1. In2GaAlSe6 [R3]: PBE+D3 (remark: doubtful) N(E) within ~0.2 eV of E_F 0.017 states/eV per atom
2. CoCu2Ti [P4mm]: PBEsol (remark: doubtful) N(E) within ~0.2 eV of E_F 0.564 states/eV per atom
3. W2Cr [P-3m1]: WC+SOC N(E) within ~0.2 eV of E_F 0.874 states/eV per atom
4. Sn2SSe3 [P3m1], using the W2SSe3 cell parameters: MS2 N(E) within ~0.2 eV of E_F 0.497 states/eV per atom